Simulation summary

Task: estimate the PBEsol result for a (11-20) film of Al2LaY4 (~8 Å thick, indexed on the ordered crystal's axes).
Answer: work function 3.40 eV